Computed values

With PBEsol, we obtain for ordered Sn0.75Si0.25O2 [#47] (on the lattice of Sn3GeO8) an orientationally averaged effective hole mass (harmonic average) of 1.769 m_e. Calculations on thenardite (sodium sulfate) [#70] (+3% biaxial strain in the (001) plane) with r2SCAN (remark: doubtful) yield an orientationally averaged effective hole mass (harmonic average) of 5.865 m_e. With r2SCAN, we obtain for RbPbI2Br [Pmmm] an orientationally averaged effective hole mass (harmonic average) of 0.441 m_e. With LAK, we obtain for BaSrZrTiO6 [Pmm2] (-2.4% uniaxial strain along [001]) an orientationally averaged effective hole mass (harmonic average) of 1.386 m_e.